{"formula": "ordered Bi2S1.5Te1.5", "sg": "Cm", "case": "+3% biaxial strain in the (0001) plane, other dimensions held", "xc": "LDA", "remark": "doubtful: the gap is so narrow that the bands may be inverted", "orientationally averaged effective hole mass (harmonic average) [mₑ]": 0.630}